Simulation summary

Formula; Symmetry; Case; Method; Ti-N distance (in the most stable configuration found) [Å]
cubic Co; Fm3̄m, no. 225; Ti_Co-N_i pair, 108-atom host supercell; r²SCAN; 1.93